an Bi atom occupying an W site in amorphous W4N (sample mean, one value per site) was studied in DFT-r2SCAN (remark: not checked against measurements; a learned potential made the glass; only 1 site gave a value; sites were chosen for an easy hop of the host's atom), where its barrier to jump into a neighbouring W vacancy equals 0.37 eV and its vacancy-mechanism activation energy referenced to W self-diffusion, ΔE_m − E_b with E_b positive for attraction equals -2.38 eV.
an In atom occupying an W site in amorphous WSi2 (sample mean, one value per site) was studied in DFT-r2SCAN (remark: not checked against measurements; a learned potential made the glass; sites were chosen for an easy hop of the host's atom), where its barrier to jump into a neighbouring W vacancy equals 0.95 eV.